| Compound | Space group | Case | Functional | Remark | Result |
|---|---|---|---|---|---|
| GaIn$_{5}$Se$_{6}$ | Cm | - | optPBE-vdW | - | hole effective mass (harmonic mean over directions) 0.169 m0 |
| Ti$_{7}$HfO$_{16}$ | P1 | +2% [001] uniaxial strain | GFN1-xTB (tight binding) | - | hole effective mass (harmonic mean over directions) 2.668 m0; strain energy 1.983 meV atom⁻¹; uniaxial stress (+ tensile, − compressive) 3.256 GPa |
| Fr2AsOF5 | I4mm | -2.4% uniaxial strain along [110], other dimensions held | hybrid DFT (HSE06) | doubtful | hole effective mass (harmonic mean over directions) 2.624 m0 |
| ZrMoWO8 | Cm | - | hybrid DFT (HSE06) | doubtful | hole effective mass (harmonic mean over directions) 1.878 m0 |